Calculated properties

Compound  Case  Theory  Remark  Binding energy of occupied level 8 (counted from the highest, with levels of like energy grouped) [eV]  Binding energy of occupied level 9 (counted from the highest, with levels of like energy grouped) [eV]  Binding energy of occupied level 10 (counted from the highest, with levels of like energy grouped) [eV]  Binding energy of occupied level 11 (counted from the highest, with levels of like energy grouped) [eV]  Binding energy of occupied level 12 (counted from the highest, with levels of like energy grouped) [eV]  Binding energy of occupied level 13 (counted from the highest, with levels of like energy grouped) [eV]
gaseous InH2(NEt2)  name: (diethylamido)dihydridoindium  G0W0@ωB97X-D3(BJ)//ωB97X-D3(BJ)  not checked against measurements  14.0  14.3  15.4  15.8  18.8  20.4
gaseous ZnMe2(thf)  name: dimethyl(tetrahydrofuran)zinc  G0W0@ωB97X-D3(BJ)//ωB97X-D3(BJ)  not checked against measurements  13.0  13.1  13.2  14.4  15.0  15.6